Relaxed structures from a DFT study of these cases:
- a Ge dangling bond (backed by two Si and one Ge) with added F near the interface of SiO2 on relaxed Si0.5Ge0.5(001)
- a Ge dangling bond (backed by two Si and one Ge) near the interface of SiO2 on relaxed Si0.5Ge0.5(001)

They can include metastable forms and reference structures, such as a clean host or a free molecule. Learned potentials proposed many of the starting structures, and made any amorphous part.

A periodic cell (FGe47H3O72Si89, charge +1, net moment 1 μB), relaxed in r2SCAN:
212
Lattice="11.1006 0 0 0 11.1006 0 0.0499 0.6202 30.3851" pbc="T T T"
Si 4.91 10.515 -0.001
O 10.395 5.556 0.054
O 10.923 0.42 0.305
Ge 1.566 7.255 0.436
Ge 6.572 1.143 0.513
Si 6.633 6.243 0.493
O 6.317 7.838 0.525
O 3.428 11.008 0.492
Si 4.667 4.774 0.602
Si 0.919 1.53 0.812
Si 9.895 10.327 0.772
Si 9.5 4.454 0.853
Si 5.517 8.784 1.616
Si 2.838 5.747 1.835
Si 2.639 0.375 1.875
Ge 5.595 2.964 1.89
Ge 0.07 8.617 1.897
Si 8.208 0.233 2.032
Ge 10.943 3.1 2.119
Si 8.14 5.71 2.21
Ge 4.17 7.3 3.133
Ge 4.082 1.665 3.291
Si 1.428 4.436 3.298
Ge 9.669 7.224 3.289
Si 1.471 9.936 3.305
Si 6.908 9.854 3.281
Ge 9.557 1.634 3.444
Si 6.9 4.247 3.485
Ge 5.496 0.171 4.66
Ge 11.088 0.178 4.697
Si 2.749 3.056 4.718
Ge 5.466 5.779 4.665
Ge 11.085 5.782 4.692
Si 2.812 8.575 4.688
Si 8.302 8.583 4.719
Si 8.274 2.999 4.898
Ge 6.902 1.536 6.149
Ge 1.401 1.606 6.086
Si 4.092 4.417 6.103
Si 9.701 4.399 6.132
Ge 6.954 7.129 6.072
Ge 1.419 7.174 6.078
Si 4.128 9.928 6.095
Si 9.676 9.924 6.103
Si 2.762 0.181 7.491
Si 8.313 0.156 7.518
Ge 5.511 3.026 7.502
Ge 11.106 3.015 7.51
Si 2.735 5.747 7.508
Si 8.308 5.738 7.506
Ge 5.55 8.567 7.484
Ge 11.097 8.572 7.505
Ge 4.114 1.591 8.893
Ge 9.686 1.578 8.882
Si 1.407 4.368 8.899
Si 6.963 4.356 8.888
Ge 4.129 7.145 8.868
Ge 9.674 7.141 8.89
Si 1.418 9.921 8.897
Si 6.958 9.906 8.893
Si 2.77 3.011 10.29
Si 8.334 2.986 10.278
Ge 5.535 5.721 10.275
Ge 11.077 5.703 10.294
Si 2.778 8.542 10.288
Si 8.299 8.546 10.283
Ge 5.559 11.284 10.294
Ge 11.11 11.278 10.306
Si 9.671 9.893 11.644
Ge 1.436 1.609 11.701
Ge 6.993 1.598 11.7
Si 9.683 4.321 11.686
Si 4.136 4.356 11.672
Ge 1.425 7.09 11.669
Ge 6.948 7.125 11.675
Si 4.157 9.896 11.66
Si 8.298 5.68 13.04
Ge 11.057 8.496 13.005
Si 2.835 11.278 13.042
Ge 11.118 3.014 13.128
Ge 5.585 3.061 13.079
Si 2.762 5.657 13.099
Ge 5.522 8.52 13.094
Si 8.358 11.252 13.075
Si 1.39 9.892 14.281
Ge 4.251 1.582 14.444
Ge 9.702 7 14.416
Si 7.02 9.843 14.426
Ge 9.703 1.578 14.493
Si 6.934 4.453 14.532
Ge 4.074 7.091 14.486
Si 1.448 4.318 14.584
Si 2.621 8.524 15.738
Si 8.319 3.036 15.828
Si 8.376 8.449 15.777
Ge 0.083 11.216 15.798
Ge 5.71 11.237 15.831
Si 2.82 2.86 15.924
Ge 0.04 5.734 15.979
Ge 5.512 5.837 15.995
Ge 3.75 10.245 16.891
Si 2.011 0.838 17.017
Si 10.186 9.39 16.95
Si 0.831 7.746 17.097
Si 7.146 1.544 17.177
Si 4.226 4.243 17.277
Si 6.968 7.303 17.308
Ge 9.818 4.151 17.36
H 10.821 3.078 17.804
O 8.39 0.903 18.072
O 7.642 6.175 18.26
O 6.417 8.459 18.344
H 3.955 9.847 18.346
Si 5.504 2.605 18.439
O 3.283 5.046 18.399
O 9.783 9.794 18.496
O 1.835 0.726 18.676
O 1.05 7.643 18.74
O 4.327 1.538 18.858
Si 8.804 5.441 19.115
Si 8.936 10.978 19.204
O 0.883 5.181 19.55
Si 2.894 1.528 19.614
O 9.839 6.587 19.634
O 2.226 2.982 19.671
Si 2.362 4.563 19.651
O 6.208 3.074 19.819
Si 0.342 6.681 19.837
Si 6.588 9.088 19.833
O 7.609 10.336 19.878
O 9.92 0.62 20.271
O 8.121 4.74 20.416
O 5.138 9.599 20.371
Si 6.678 4.167 20.897
O 5.565 5.339 20.908
O 7.12 7.965 20.892
O 3.169 1 21.101
O 2.973 4.988 21.074
O 3.927 7.387 21.11
O 0.706 7.159 21.33
Si 4.208 5.871 21.588
Si 4.351 8.868 21.596
Si 10.448 11.341 21.766
O 3.043 9.678 22.047
O 9.937 9.826 21.981
O 0.939 11.353 22.098
O 6.758 3.411 22.31
Si 2.542 11.204 22.285
Si 6.882 7.928 22.5
O 9.732 1.221 22.814
O 5.455 8.669 22.792
Si 0.578 6.89 22.916
O 6.886 6.404 23.029
O 11.046 5.441 23.236
O 4.238 5.748 23.2
O 8.047 8.653 23.314
Si 9.584 9.084 23.364
O 2.006 7.027 23.645
O 10.664 7.931 23.592
O 3.126 0.535 23.734
Si 6.51 2.998 23.852
O 9.653 3.477 24.005
O 5.116 2.225 24.081
Si 9.233 1.95 24.155
O 7.627 1.913 24.281
Si 10.097 4.938 24.441
Si 3.226 6.258 24.361
Si 7.197 5.884 24.539
O 9.677 10.054 24.618
O 6.608 4.38 24.714
O 8.802 5.871 24.694
Si 4.012 1.323 24.846
O 2.724 4.97 25.186
O 3.962 7.291 25.353
O 9.861 1.327 25.515
O 3.003 2.369 25.552
O 6.561 6.94 25.598
O 10.912 4.878 25.831
Si 10.197 10.886 25.86
O 4.663 11.476 26.017
O 0.692 10.701 26.072
Si 3.115 3.817 26.234
Si 5.22 7.481 26.351
O 5.258 9.03 26.828
O 4.582 4.066 26.862
O 9.461 10.326 27.196
Si 4.489 10.4 27.249
Si 10.602 4.88 27.403
O 2.895 10.16 27.39
O 2.142 3.851 27.504
Si 1.463 10.86 27.491
O 9.064 5.31 27.688
O 5.044 6.547 27.665
O 1.505 1.323 27.855
O 10.831 3.403 28.06
Si 5.147 4.978 28.06
O 0.472 6 28.083
Si 1.228 2.826 28.329
O 6.665 4.439 28.258
Si 10.098 9.707 28.544
O 10.098 8.094 28.639
O 0.574 10.113 28.624
O 4.996 10.873 28.749
Si 7.973 5.151 28.858
Si 0.06 7.026 29.259
O 4.349 4.835 29.471
O 7.471 6.581 29.46
H 7.293 2.219 29.612
O 9.289 10.326 29.797
O 1.587 2.916 29.898
O 8.634 4.311 30.097
F 2.936 8.899 30.222

A periodic cell (FGe47H3O72Si89, charge +1, net moment 1 μB), relaxed in r2SCAN:
212
Lattice="11.1006 0 0 0 11.1006 0 0.0499 0.6202 30.3851" pbc="T T T"
O 10.461 5.551 0.114
O 10.968 0.359 0.337
O 5.465 9.228 0.406
Ge 6.659 1.165 0.499
Ge 1.609 7.237 0.506
O 3.582 11.006 0.458
Si 4.703 4.774 0.693
Si 6.624 6.299 0.722
Si 0.974 1.475 0.796
Si 9.928 10.28 0.802
Si 9.539 4.456 0.888
Si 5.869 8.312 1.696
Si 2.736 0.33 1.817
Ge 5.643 2.926 1.91
Si 2.863 5.708 1.899
Ge 0.092 8.572 1.942
Si 8.231 0.171 2.046
Ge 10.978 3.039 2.109
Si 8.208 5.653 2.313
Ge 4.232 7.199 3.207
Ge 4.139 1.598 3.29
Si 1.457 4.37 3.319
Si 6.992 9.74 3.298
Si 1.544 9.902 3.284
Ge 9.73 7.176 3.359
Ge 9.597 1.576 3.452
Si 6.943 4.172 3.533
Ge 5.542 11.18 4.648
Ge 0.048 0.127 4.693
Si 2.798 2.989 4.722
Ge 0.039 5.718 4.73
Ge 5.512 5.693 4.725
Si 2.862 8.535 4.698
Si 8.37 8.528 4.781
Si 8.324 2.925 4.928
Ge 1.441 1.558 6.095
Si 4.127 4.341 6.134
Ge 1.472 7.128 6.091
Ge 6.994 7.076 6.106
Si 4.168 9.879 6.112
Si 9.741 9.886 6.128
Ge 6.939 1.456 6.154
Si 9.738 4.345 6.155
Ge 0.046 2.965 7.525
Ge 5.551 2.953 7.515
Si 2.778 5.698 7.524
Si 8.348 5.686 7.529
Ge 0.047 8.522 7.522
Ge 5.586 8.519 7.503
Si 2.8 11.237 7.502
Si 8.358 11.206 7.536
Ge 4.143 1.544 8.909
Ge 9.718 1.541 8.895
Si 1.437 4.329 8.909
Si 6.992 4.307 8.896
Ge 4.161 7.104 8.883
Ge 9.708 7.102 8.902
Si 1.455 9.882 8.91
Si 6.991 9.864 8.906
Si 2.799 2.974 10.298
Si 8.364 2.95 10.288
Ge 5.566 5.679 10.282
Ge 11.107 5.665 10.301
Si 2.809 8.505 10.3
Si 8.33 8.508 10.292
Ge 0.04 11.24 10.314
Ge 5.59 11.242 10.304
Si 9.692 9.865 11.65
Ge 1.455 1.582 11.708
Ge 7.013 1.57 11.702
Si 4.155 4.328 11.676
Si 9.703 4.296 11.692
Ge 1.443 7.063 11.672
Ge 6.97 7.096 11.681
Si 4.18 9.867 11.669
Si 8.32 5.659 13.045
Ge 11.075 8.468 13.007
Si 2.852 11.252 13.045
Ge 0.035 2.991 13.131
Ge 5.606 3.035 13.077
Si 2.778 5.633 13.097
Ge 5.543 8.495 13.098
Si 8.376 11.229 13.074
Si 1.398 9.871 14.279
Ge 4.261 1.568 14.438
Ge 9.713 6.988 14.424
Si 7.031 9.832 14.426
Ge 9.709 1.563 14.49
Si 6.944 4.438 14.526
Ge 4.078 7.076 14.479
Si 1.457 4.307 14.582
Si 2.628 8.509 15.738
Si 8.327 3.026 15.821
Si 8.385 8.445 15.779
Ge 0.084 11.199 15.786
Ge 5.714 11.227 15.826
Si 2.829 2.852 15.911
Ge 0.054 5.726 15.984
Ge 5.515 5.824 15.977
Ge 3.751 10.239 16.88
Si 2.011 0.831 16.989
Si 10.189 9.389 16.963
Si 0.838 7.745 17.103
Si 7.134 1.55 17.166
Si 4.22 4.251 17.264
Si 6.952 7.305 17.283
Ge 9.82 4.146 17.353
H 10.814 3.073 17.817
O 8.37 0.901 18.06
O 7.633 6.18 18.231
O 6.375 8.449 18.318
H 3.944 9.855 18.338
Si 5.494 2.62 18.43
O 3.265 5.068 18.368
O 9.784 9.813 18.505
O 1.825 0.725 18.646
O 1.06 7.653 18.748
O 4.321 1.544 18.836
Si 8.799 5.457 19.084
Si 8.903 10.982 19.199
O 0.864 5.189 19.529
Si 2.879 1.541 19.573
O 2.21 2.994 19.611
Si 2.346 4.575 19.617
O 9.829 6.611 19.596
O 6.188 3.097 19.814
Si 0.328 6.689 19.828
Si 6.54 9.084 19.805
O 7.571 10.323 19.848
O 9.844 0.651 20.284
O 5.091 9.603 20.34
O 8.107 4.775 20.387
Si 6.667 4.205 20.874
O 5.538 5.362 20.903
O 7.061 7.96 20.869
O 2.955 4.985 21.044
O 3.139 1.021 21.062
O 3.872 7.402 21.097
O 0.667 7.146 21.331
Si 4.17 5.886 21.572
Si 4.298 8.888 21.571
Si 10.389 11.373 21.771
O 3 9.713 22.031
O 9.892 9.854 21.986
O 0.887 11.388 22.045
Si 2.486 11.241 22.241
O 6.808 3.467 22.289
Si 6.823 7.94 22.477
O 9.698 1.243 22.848
O 5.402 8.693 22.767
Si 0.523 6.892 22.918
O 6.821 6.426 23.027
O 4.18 5.771 23.185
O 10.991 5.446 23.255
O 7.989 8.668 23.279
Si 9.524 9.093 23.353
O 1.947 7.045 23.649
O 10.6 7.937 23.574
O 3.028 0.627 23.683
Si 6.481 3.041 23.81
O 5.067 2.282 23.928
O 9.662 3.473 24.112
Si 9.188 1.957 24.197
O 7.578 1.956 24.285
Si 3.19 6.306 24.354
Si 10.052 4.967 24.479
Si 7.131 5.907 24.536
O 9.584 10.037 24.626
Si 3.981 1.403 24.738
O 6.531 4.407 24.701
O 8.734 5.875 24.69
O 2.727 5.039 25.229
O 3.93 7.377 25.303
O 3.051 2.446 25.542
O 9.772 1.294 25.556
O 6.509 6.964 25.602
O 4.68 11.514 25.829
O 10.858 5.003 25.874
Si 10.133 10.852 25.864
O 0.635 10.669 26.02
Si 3.126 3.877 26.264
Si 5.171 7.56 26.323
O 5.242 9.117 26.767
O 4.571 4.147 26.937
Si 4.484 10.515 27.103
O 9.443 10.271 27.216
O 2.893 10.283 27.293
Si 1.424 10.896 27.42
O 2.112 3.864 27.498
Si 10.581 4.992 27.453
O 1.356 1.366 27.747
O 4.951 6.667 27.659
O 9.081 5.519 27.794
O 10.779 3.497 28.082
Si 5.13 5.117 28.095
O 0.533 6.037 28.128
Si 1.161 2.856 28.296
O 6.675 4.673 28.276
O 5.008 11.143 28.524
Si 10.126 9.697 28.56
O 0.599 10.123 28.584
O 10.144 8.093 28.713
Si 7.957 5.374 28.942
Si 0.12 7.037 29.324
O 4.38 4.956 29.528
O 7.442 6.779 29.621
H 7.468 2.325 29.683
O 9.318 10.316 29.813
O 1.574 2.864 29.856
O 8.589 4.441 30.131
Si 5.068 11.269 30.153
F 2.918 8.943 30.311

A periodic cell (FGe47H3O72Si89, charge +2), relaxed in r2SCAN:
212
Lattice="11.1006 0 0 0 11.1006 0 0.0499 0.6202 30.3851" pbc="T T T"
O 10.477 5.553 0.111
O 10.974 0.364 0.348
O 5.466 9.236 0.405
Ge 6.661 1.169 0.486
Ge 1.607 7.243 0.486
O 3.586 11.017 0.458
Si 4.701 4.777 0.682
Si 6.628 6.303 0.711
Si 0.976 1.487 0.793
Si 9.927 10.287 0.793
Si 9.544 4.463 0.872
Si 5.87 8.32 1.69
Si 2.742 0.336 1.815
Ge 5.646 2.931 1.904
Si 2.859 5.715 1.891
Ge 0.091 8.573 1.936
Si 8.229 0.183 2.043
Ge 10.973 3.047 2.114
Si 8.213 5.661 2.306
Ge 4.228 7.205 3.195
Ge 4.143 1.607 3.285
Si 1.457 4.377 3.31
Si 6.996 9.746 3.291
Si 1.542 9.907 3.27
Ge 9.595 1.582 3.447
Ge 9.73 7.183 3.351
Si 6.946 4.179 3.519
Ge 5.545 11.187 4.649
Ge 0.051 0.132 4.692
Si 2.8 2.997 4.722
Ge 0.038 5.724 4.731
Ge 5.512 5.706 4.718
Si 2.862 8.541 4.695
Si 8.368 8.535 4.783
Si 8.32 2.933 4.93
Ge 1.443 1.565 6.09
Si 4.132 4.349 6.125
Ge 1.474 7.135 6.084
Ge 6.994 7.081 6.101
Si 4.169 9.885 6.104
Si 9.742 9.892 6.122
Ge 6.94 1.462 6.15
Si 9.738 4.351 6.15
Ge 0.046 2.97 7.528
Ge 5.548 2.961 7.52
Si 2.782 5.707 7.527
Si 8.347 5.694 7.534
Ge 0.047 8.527 7.527
Ge 5.585 8.524 7.508
Si 2.802 11.244 7.506
Si 8.36 11.212 7.541
Ge 4.145 1.548 8.91
Ge 9.719 1.547 8.895
Si 1.441 4.334 8.905
Si 6.992 4.312 8.895
Ge 4.163 7.109 8.884
Ge 9.71 7.107 8.901
Si 1.457 9.886 8.907
Si 6.992 9.869 8.904
Si 2.799 2.979 10.307
Si 8.364 2.955 10.298
Ge 5.568 5.685 10.295
Ge 11.11 5.671 10.31
Si 2.809 8.511 10.31
Si 8.33 8.512 10.301
Ge 0.042 11.246 10.322
Ge 5.592 11.247 10.314
Ge 1.456 1.585 11.711
Ge 7.014 1.574 11.707
Si 4.156 4.332 11.681
Si 9.707 4.301 11.695
Ge 1.447 7.066 11.676
Ge 6.973 7.101 11.687
Si 4.182 9.87 11.672
Si 9.695 9.869 11.651
Ge 11.076 8.471 13.021
Ge 0.035 2.994 13.144
Ge 5.607 3.039 13.091
Si 2.779 5.637 13.111
Si 8.324 5.663 13.057
Ge 5.543 8.499 13.112
Si 8.379 11.234 13.086
Si 2.855 11.257 13.056
Si 1.403 9.874 14.285
Ge 4.261 1.569 14.447
Ge 9.716 6.99 14.435
Si 7.036 9.835 14.433
Ge 9.713 1.565 14.502
Si 6.947 4.442 14.535
Ge 4.079 7.08 14.49
Si 1.458 4.31 14.592
Si 8.331 3.033 15.834
Si 8.386 8.447 15.79
Si 2.63 8.513 15.75
Ge 0.087 11.199 15.798
Ge 5.716 11.229 15.838
Si 2.831 2.853 15.921
Ge 0.053 5.727 16
Ge 5.518 5.827 15.989
Ge 3.754 10.242 16.893
Si 2.015 0.832 17.001
Si 10.188 9.39 16.975
Si 0.839 7.75 17.114
Si 7.137 1.553 17.174
Si 4.219 4.256 17.274
Si 6.952 7.309 17.297
Ge 9.821 4.148 17.374
H 10.817 3.071 17.824
O 8.377 0.902 18.055
O 7.634 6.179 18.234
O 6.374 8.456 18.322
H 3.951 9.854 18.35
Si 5.495 2.623 18.442
O 3.262 5.078 18.366
O 9.779 9.813 18.511
O 1.827 0.726 18.652
O 4.321 1.548 18.843
O 1.064 7.661 18.754
Si 8.798 5.467 19.1
Si 8.901 10.986 19.206
O 0.861 5.197 19.525
Si 2.878 1.548 19.583
O 2.21 3.001 19.599
Si 2.343 4.582 19.618
O 9.831 6.624 19.593
O 6.201 3.106 19.812
Si 0.33 6.697 19.835
Si 6.535 9.093 19.813
O 7.563 10.335 19.845
O 9.844 0.656 20.284
O 5.084 9.609 20.34
O 8.107 4.787 20.401
Si 6.666 4.214 20.883
O 5.533 5.367 20.901
O 7.06 7.97 20.873
O 2.953 4.989 21.044
O 3.133 1.033 21.072
O 3.868 7.408 21.094
O 0.669 7.152 21.335
Si 4.167 5.893 21.573
Si 4.291 8.893 21.573
Si 10.384 11.376 21.775
O 2.991 9.719 22.027
O 9.89 9.854 21.981
O 0.881 11.398 22.049
Si 2.479 11.246 22.246
O 6.8 3.471 22.294
Si 6.818 7.95 22.483
O 9.68 1.24 22.847
O 5.395 8.699 22.767
Si 0.521 6.897 22.923
O 6.819 6.435 23.029
O 4.177 5.778 23.185
O 10.992 5.447 23.251
O 7.983 8.68 23.285
Si 9.52 9.097 23.351
O 10.591 7.936 23.574
O 3.022 0.627 23.688
O 1.943 7.052 23.654
Si 6.472 3.048 23.816
O 5.055 2.295 23.934
O 9.651 3.476 24.095
Si 9.175 1.962 24.193
O 7.566 1.961 24.293
Si 3.187 6.31 24.355
Si 10.047 4.966 24.47
Si 7.13 5.913 24.537
O 9.593 10.044 24.622
Si 3.974 1.408 24.74
O 6.525 4.415 24.704
O 8.734 5.878 24.69
O 2.723 5.04 25.226
O 3.928 7.377 25.308
O 9.767 1.304 25.554
O 3.04 2.442 25.551
O 6.511 6.97 25.606
O 4.678 11.518 25.828
O 10.855 4.989 25.867
Si 10.132 10.864 25.86
O 0.634 10.687 26.025
Si 3.121 3.879 26.26
Si 5.172 7.563 26.322
O 5.239 9.119 26.77
O 4.567 4.148 26.934
Si 4.481 10.518 27.096
O 9.44 10.28 27.211
O 2.891 10.29 27.302
Si 10.579 4.993 27.442
Si 1.423 10.904 27.424
O 2.111 3.873 27.501
O 4.953 6.672 27.663
O 1.356 1.37 27.772
O 9.081 5.525 27.789
O 10.778 3.507 28.092
Si 5.126 5.12 28.087
O 0.527 6.049 28.111
Si 1.161 2.866 28.298
O 6.67 4.672 28.279
O 5.009 11.149 28.52
Si 10.121 9.704 28.552
O 0.595 10.122 28.586
O 10.13 8.101 28.722
Si 7.955 5.378 28.93
Si 0.114 7.044 29.307
O 4.377 4.959 29.525
O 7.444 6.784 29.616
H 7.476 2.338 29.68
O 9.315 10.328 29.809
O 1.572 2.884 29.863
O 8.588 4.45 30.127
Si 5.067 11.273 30.142
F 2.921 8.96 30.328

A periodic cell (FGe47H3O72Si89, charge +2), relaxed in r2SCAN:
212
Lattice="11.1006 0 0 0 11.1006 0 0.0499 0.6202 30.3851" pbc="T T T"
O 10.318 5.676 0.136
O 10.968 0.402 0.308
Si 6.483 6.364 0.364
Ge 6.751 1.24 0.531
Ge 1.61 7.242 0.468
Si 4.638 4.761 0.576
O 6.051 7.959 0.593
O 3.656 10.861 0.55
Si 0.958 1.529 0.783
Si 9.969 10.282 0.772
Si 9.385 4.628 0.944
Si 2.72 0.335 1.876
Ge 5.619 3 1.895
Si 2.857 5.705 1.864
Ge 0.13 8.6 1.917
Si 8.282 0.14 2.053
Ge 10.907 3.124 2.093
Si 7.933 5.988 2.298
Si 6.096 8.024 2.278
Ge 4.149 1.627 3.294
Si 1.448 4.381 3.317
Ge 4.191 7.077 3.349
Si 1.552 9.899 3.312
Ge 9.75 7.244 3.362
Si 7.041 9.832 3.433
Ge 9.609 1.599 3.46
Si 6.932 4.263 3.506
Ge 0.055 0.135 4.706
Ge 5.529 0.146 4.709
Si 2.787 3.001 4.726
Ge 0.034 5.741 4.715
Si 2.858 8.547 4.744
Si 8.325 2.979 4.886
Ge 5.485 5.624 4.854
Si 8.415 8.555 4.857
Ge 1.439 1.572 6.112
Ge 6.995 7.088 6.14
Ge 1.448 7.152 6.122
Si 4.17 9.897 6.145
Ge 6.949 1.53 6.173
Si 4.086 4.304 6.22
Si 9.737 4.371 6.155
Si 9.764 9.92 6.191
Si 2.791 0.152 7.523
Si 8.357 0.153 7.543
Ge 0.038 2.987 7.523
Si 2.748 5.711 7.548
Si 8.356 5.699 7.545
Ge 5.586 8.539 7.526
Ge 5.543 2.953 7.572
Ge 0.051 8.541 7.567
Ge 4.14 1.537 8.949
Ge 9.724 1.564 8.916
Si 1.42 4.339 8.936
Si 6.997 4.324 8.922
Ge 4.154 7.114 8.9
Ge 9.707 7.112 8.931
Si 1.463 9.896 8.945
Si 6.998 9.891 8.917
Si 2.793 2.984 10.307
Si 8.367 2.964 10.301
Ge 5.566 5.694 10.29
Ge 11.101 5.672 10.322
Si 2.815 8.515 10.316
Si 8.329 8.526 10.296
Ge 5.591 11.242 10.326
Ge 0.039 11.257 10.326
Ge 1.457 1.593 11.724
Ge 7.017 1.579 11.715
Si 4.158 4.335 11.683
Si 9.701 4.304 11.713
Ge 1.446 7.07 11.687
Ge 6.97 7.114 11.691
Si 4.184 9.869 11.693
Si 9.694 9.874 11.66
Si 8.316 5.669 13.047
Ge 11.077 8.475 13.009
Ge 0.036 2.999 13.14
Ge 5.608 3.044 13.079
Si 2.782 5.639 13.099
Ge 5.547 8.499 13.112
Si 8.378 11.235 13.078
Si 2.854 11.259 13.051
Si 1.4 9.875 14.283
Ge 4.266 1.574 14.441
Ge 9.716 6.992 14.426
Si 7.036 9.837 14.434
Ge 9.711 1.568 14.494
Si 6.946 4.446 14.53
Ge 4.084 7.077 14.488
Si 1.464 4.312 14.584
Si 2.634 8.511 15.737
Si 8.332 3.034 15.819
Si 8.391 8.447 15.78
Ge 0.084 11.202 15.784
Ge 5.718 11.233 15.825
Si 2.832 2.856 15.911
Ge 0.061 5.731 15.981
Ge 5.519 5.827 15.982
Ge 3.756 10.243 16.877
Si 2.012 0.832 16.979
Si 10.196 9.388 16.959
Si 0.846 7.747 17.101
Si 7.14 1.554 17.159
Ge 9.834 4.145 17.347
Si 4.225 4.251 17.264
Si 6.964 7.3 17.286
H 10.829 3.071 17.805
O 8.379 0.898 18.045
O 7.643 6.173 18.234
O 6.394 8.445 18.324
H 3.949 9.86 18.337
Si 5.499 2.618 18.422
O 3.273 5.063 18.374
O 9.79 9.807 18.5
O 1.824 0.722 18.635
O 1.066 7.65 18.746
O 4.323 1.541 18.82
Si 8.813 5.449 19.081
Si 8.912 10.982 19.185
O 0.877 5.187 19.545
Si 2.883 1.534 19.558
O 2.212 2.985 19.615
Si 2.355 4.565 19.621
O 9.838 6.604 19.603
O 6.182 3.088 19.815
Si 0.337 6.687 19.827
Si 6.562 9.085 19.807
O 7.584 10.33 19.847
O 9.86 0.652 20.265
O 5.112 9.598 20.344
O 8.124 4.753 20.381
Si 6.681 4.193 20.864
O 5.568 5.365 20.905
O 7.09 7.967 20.878
O 3.148 0.999 21.043
O 2.979 4.961 21.049
O 3.884 7.387 21.072
O 0.675 7.152 21.332
Si 4.19 5.877 21.556
Si 4.311 8.868 21.557
Si 10.4 11.367 21.747
O 3.005 9.684 22.012
O 9.879 9.857 21.975
O 0.896 11.36 22.032
Si 2.494 11.211 22.208
O 6.81 3.455 22.284
Si 6.839 7.937 22.481
O 9.724 1.248 22.826
O 5.402 8.662 22.767
Si 0.539 6.912 22.917
O 6.862 6.422 23.036
O 4.203 5.781 23.175
O 11.034 5.459 23.284
O 7.988 8.677 23.305
Si 9.526 9.101 23.346
O 1.967 7.078 23.645
O 10.607 7.949 23.573
O 3.05 0.59 23.652
Si 6.502 3.03 23.803
O 5.082 2.28 23.953
O 9.644 3.492 24.065
Si 9.203 1.967 24.161
O 7.594 1.934 24.271
Si 3.197 6.304 24.328
Si 10.078 4.96 24.48
Si 7.173 5.893 24.535
O 9.606 10.056 24.617
Si 3.976 1.384 24.704
O 6.577 4.391 24.702
O 8.774 5.883 24.724
O 2.705 5.023 25.177
O 3.94 7.339 25.323
O 9.807 1.329 25.53
O 3.013 2.408 25.498
O 6.534 6.929 25.621
Si 10.151 10.887 25.841
O 4.658 11.486 25.819
O 10.882 4.921 25.886
O 0.653 10.7 26.019
Si 3.099 3.851 26.192
Si 5.191 7.506 26.324
O 5.264 9.069 26.787
O 4.56 4.099 26.851
Si 4.466 10.45 27.043
O 9.456 10.323 27.202
O 2.897 10.191 27.285
Si 1.45 10.867 27.413
O 2.114 3.853 27.458
Si 10.588 4.879 27.455
O 4.966 6.604 27.663
O 1.508 1.326 27.791
O 9.059 5.343 27.758
Si 5.09 5.033 28.041
O 10.811 3.389 28.091
O 0.475 5.94 28.201
Si 1.224 2.819 28.29
O 6.62 4.55 28.289
Si 10.134 9.702 28.523
O 4.989 11.114 28.503
O 10.151 8.091 28.614
O 0.608 10.119 28.58
Si 7.918 5.286 28.875
Si 0.071 7.033 29.312
O 7.418 6.769 29.392
O 4.29 4.841 29.451
H 7.482 2.203 29.596
O 9.343 10.296 29.802
O 1.647 2.865 29.854
Si 5.015 11.582 30.026
O 8.488 4.505 30.202
F 2.961 8.885 30.237
